Computed values

ωB97X-D3(BJ) gives the gas-phase silylation NbI5 + SiH2Cl2 → Nb(SiHCl2)I4 + HI a Nb–I bond distance (reacting bond, first reactant) of 2.60 angstrom, a Mayer bond order of the reacting Nb-I bond in the first reactant of 1.27, a Hirshfeld partial charge on the Nb atom of the first reactant of 0.46 e, an internuclear distance of the reacting H–Si bond in the second reactant of 1.47 angstrom and a Mayer bond order of the reacting H-Si bond in the second reactant of 0.94.